{"formula": "AgSbAsF12", "sg": "P1", "xc": "PET-MAD-S 1.6 (machine-learned potential)", "remark": "doubtful: it includes the strain energy of another functional's geometry", "energy of mixing from AgSb2F12 and AgAs2F12 in the P-1 structure [meV/atom]": 1.803}